Formula; Space group; Functional; Remark; Formation energy referenced to the C2/m phases of Co5Cu2 and Ni5Cu2 [meV atom⁻¹]
Co4NiCu2; C2/m; HSE06; doubtful; -30.13